Simulation summary

## LaY$_{3}$S$_{4}$ (space group Cmmm, no. 65)
r2SCAN meta-GGA results
absorption of a small sphere in water (400 to 700 nm): 63 μm²/μm³
absorption of a small sphere in water (700 to 1350 nm): 3.5 μm²/μm³

## dicobalt germanide (space group P4/nmm, no. 129)
r2SCAN meta-GGA results
absorption of a small sphere in water (400 to 700 nm): 18 μm²/μm³
absorption of a small sphere in water (700 to 1350 nm): 4.7 μm²/μm³

## LaIrIn$_{4}$Ga (space group P4/mmm, no. 123)
r2SCAN meta-GGA results
absorption of a small sphere in water (400 to 700 nm): 17 μm²/μm³
absorption of a small sphere in water (700 to 1350 nm): 4.9 μm²/μm³

## Pd2Pt3Al2 (space group C2/m)
r2SCAN meta-GGA results
absorption of a small sphere in water (400 to 700 nm): 18 μm²/μm³
absorption of a small sphere in water (700 to 1350 nm): 5.0 μm²/μm³